First-principles data

undercoordinated C atom with three Si neighbours near the interface of 4H-SiC/SiO2 on the polar faces of the 4H-SiC, 0.8 Å into the 4H-SiC from interface 2, the C face, (000-1), of 4H-SiC against SiO2, total charge 0, reaction: C-H → bare C + H in a nearby bond by HSE06 + transition-state theory with a kT/h prefactor (remark: one path at one site in one model; this method missed its lab check) → lg(k_f/s⁻¹), ZPE-corrected, at 125 °C -31.4, lg(k_f/s⁻¹), ZPE-corrected, at 400 °C -13.1
regular Si-O bond near the interface of SiO2 on Si(001), 0.7 Å into the amorphous SiO2 from interface 1, total charge 0, reaction: among the atoms of Si-O + H2, a step that breaks H-H and forms Si-H and O-H by r²SCAN + transition-state theory with a kT/h prefactor (remark: one path at one site in one model; a more direct path may be much lower; not checked against measurements) → lg(k_f/s⁻¹), ZPE-corrected, at 125 °C -16.6, lg(k_f/s⁻¹), ZPE-corrected, at 400 °C -4.3, log10 of the ZPE-corrected reverse rate constant in s⁻¹ at 125 °C 7.4, log10 of the ZPE-corrected reverse rate constant in s⁻¹ at 400 °C 9.9